{"formula": "Mo₅C₂", "sg": "C2/c, no. 15", "case": "neutral Mo vacancy defect", "xc": "r²SCAN with the RPA's correction", "RPA-corrected vacancy formation energy of the least electronegative element [eV]": 3.10}